Calculated properties

Task: estimate the AMSET in r2SCAN result for ordered In₀.₇₅Ga₀.₂₅P (space group P4̄3m, cubic).
Answer: mobility of electrons at 300 K 2541 cm²/(V s) and mobility of holes at 300 K 106 cm²/(V s)